{"formula": "RuCoPdNi", "sg": "Pmmm", "xc": "PET-OMat-S (machine-learned potential)", "formation energy [eV per atom]": 0.20}
{"formula": "HfZr3Nb2N6", "sg": "P3m1", "xc": "DFT (PBE)", "remark": "doubtful: it includes the strain energy of another functional's geometry", "formation energy [eV per atom]": -1.54}
{"formula": "ordered Sn0.75Si0.25", "sg": "P-4m2", "xc": "PET-OMAD-S (machine-learned potential)", "formation energy [eV per atom]": 0.10}
{"formula": "Er2Co7B3", "sg": "P6/mmm", "xc": "DFT (PBE)", "formation energy [eV per atom]": -0.42}
{"formula": "CuAuO2", "sg": "R-3m", "xc": "SevenNet-0 (machine-learned potential)", "formation energy [eV per atom]": -0.06}
{"formula": "K2MgZnH6", "sg": "Fm-3m", "xc": "DFT (PBEsol)", "formation energy [eV per atom]": -0.19}
{"formula": "Pd3Ag3Sn2", "sg": "Pmm2", "xc": "SCAN", "remark": "doubtful: it includes the strain energy of another functional's geometry", "formation energy [eV per atom]": -0.23}
{"formula": "ordered In0.5Al1.5O3", "sg": "R3", "xc": "revPBE", "remark": "doubtful: it includes the strain energy of another functional's geometry", "formation energy [eV per atom]": -2.42}
{"formula": "La3Ni3Zn", "sg": "Cmcm", "xc": "DFT (PBE)", "formation energy [eV per atom]": -0.35}
{"formula": "AlInC3N6", "sg": "R3c", "xc": "DFT (PBEsol)", "formation energy [eV per atom]": -0.22}
{"formula": "YPtGa", "sg": "P-62m", "xc": "DFT (PBEsol)", "formation energy [eV per atom]": -1.10}
{"formula": "Mn2ZnGe2O7", "sg": "P-421m", "xc": "PBE+U", "formation energy [eV per atom]": -1.93}
{"formula": "Bi2Sb2S3Te3", "sg": "Cm", "xc": "PET-MAD-S 1.6+D3(BJ) (machine-learned potential)", "formation energy [eV per atom]": -0.29}
{"formula": "NaMn3O2F6", "sg": "P2_1/c", "xc": "PBE+U", "formation energy [eV per atom]": -2.61}
{"formula": "SrLaCuO4", "sg": "Cmcm", "xc": "DFT (PBEsol)", "formation energy [eV per atom]": -2.35}
{"formula": "Mg2ZrSiO6", "sg": "Pmm2", "xc": "MACE-MPA-0+D3(BJ) (machine-learned potential)", "formation energy [eV per atom]": -2.80}
{"formula": "Sc2Te2Se", "sg": "I-4m2", "xc": "DFT (PBE)", "formation energy [eV per atom]": -1.10}
{"formula": "ordered Sn0.5Si0.5O2", "sg": "Imm2", "xc": "DFT (PBE)", "formation energy [eV per atom]": -1.86}
{"formula": "MnVAs2Br2", "sg": "Pm", "xc": "revPBE", "remark": "doubtful: it includes the strain energy of another functional's geometry", "formation energy [eV per atom]": -0.20}
{"formula": "CsKMoF6", "sg": "F-43m", "xc": "DFT (PBE)", "remark": "doubtful: it includes the strain energy of another functional's geometry", "formation energy [eV per atom]": -2.63}
{"formula": "SbBa3", "sg": "Fm-3m", "xc": "PBE+D3(BJ)", "formation energy [eV per atom]": -0.36}
{"formula": "InGaSeTe", "sg": "R3m", "xc": "rev-vdW-DF2", "remark": "doubtful: it includes the strain energy of another functional's geometry", "formation energy [eV per atom]": -0.34}
{"formula": "TiTaGe4", "sg": "F222", "xc": "r2SCAN meta-GGA", "formation energy [eV per atom]": -0.28}
{"formula": "ordered InP0.375As0.625", "sg": "Pm", "case": "Pm ordered phase, 54% dissimilar pairs", "xc": "MACE-MPA-0 (machine-learned potential)", "formation energy [eV per atom]": -0.24}